DFT results

We ran r2SCAN meta-GGA on hexagonal Tl2Si4O9 (space group #176) and found that its density is 5.89 g/cm^3, its energy relative to competing phases is 43 meV atom⁻¹ and its E_coh per atom is 5.76 eV/atom.